First-principles data

compound; symmetry; case; functional; remark; result
benzene adsorbed on W(110), with half a layer of O in threefold hollows (2×1); -; coverage 0.88 per nm², intact; rev-vdW-DF2; not checked against measurements; adsorption energy (negative if bound) -0.57 eV
amorphous Si3N4 with 4.3 NH2 and 4.3 NH per nm²; -; "reaction [C4H10O3Si]H* + MoO2Cl2 → [C4H10O3Si]MoO2Cl* + HCl at a full inhibitor layer of butyltrihydroxysilane (bound by Si(nBu)(OH)3 + NH2* → SiC4H11O3* + NH3; 3.4 per nm²), 1.16 nm² cell"; optB88-vdW//r2SCAN+rVV10; "not checked against measurements; an unconfirmed saddle; its edge-sharing tetrahedra may be unusually reactive; one patch of a glass that a learned potential made; the slab has a lower form"; "ETS relative to the separated reactants 0.01 eV; transition-state energy relative to the adsorbed state 0.60 eV"
titanium disilicide; Fddd; freestanding 1.24-nm-thick (010)-oriented thin film, 18-atomic-layer slab, Si termination on both sides, each truncated 0.72 Å above the underlying Ti layer, axes chosen so that a < b < c; r2SCAN; -; DOS at EF 0.427 states/(eV atom)
the gas-phase reaction MoOCl3 → MoCl3 + O; -; -; a collision-limit estimate on ωB97M(2)//PBE0-D3(BJ); not checked against measurements; "log10 of the upper limit to the high-pressure-limit rate constant (s⁻¹) at 200 °C -50.7; log10 of the upper limit to the high-pressure-limit rate constant (s⁻¹) at 300 °C -38.9; log10 of the upper limit to the high-pressure-limit rate constant (s⁻¹) at 400 °C -30.7"
carbon-doped oxide (SiCOH) with two CH3 for every three Si (amorphous Si27C18O45H54 model); -; one Cl2 molecule, bottleneck geometry for a single cell: centre to nearest atom of the empty glass 1.96 Å, shortest guest–glass separation Cl···H 2.62 Å; transition-state theory on r2SCAN+rVV10; "not checked against measurements; the glass is a bond-switching model; may hold only below about 10^5 Pa; for the intact gas, which may also react with the glass; a lower path may be missing; uncertain by an order of magnitude or more; a real film may be far more permeable"; log10 permeability coefficient (mol m⁻¹ s⁻¹ Pa⁻¹) for that cell at 25 °C, dilute gas -18.0
free pair of neutral helium and rubidium atoms; -; lowest electronic state found, unrestricted calculation; scalar-relativistic r2SCAN; -; "total spin squared ⟨S²⟩ at an interatomic distance of 0.07 Å 0.76; total spin squared ⟨S²⟩ at an interatomic distance of 0.1 Å 0.76; total spin squared ⟨S²⟩ at an interatomic distance of 0.125 Å 0.76; total spin squared ⟨S²⟩ at an interatomic distance of 0.15 Å 0.76; total spin squared ⟨S²⟩ at an interatomic distance of 0.2 Å 0.76; total spin squared ⟨S²⟩ at an interatomic distance of 0.25 Å 0.76"
a single Ru adatom on bare MgO(100); -; -; HSE06//r2SCAN+rVV10; "the same calculation in r2SCAN+rVV10 missed its lab check on barriers; assumes that the spin changes freely along the path"; ΔE_hop, easy direction 0.257 eV
gas-phase dissociative ionization e⁻ + MoOCl(OEt) → MoO(OEt) + Cl⁺ + 2 e⁻; -; -; PBE0-D3(BJ)//ωB97X-D3(BJ); not checked against measurements; thermochemical onset at 0 K 17.28 eV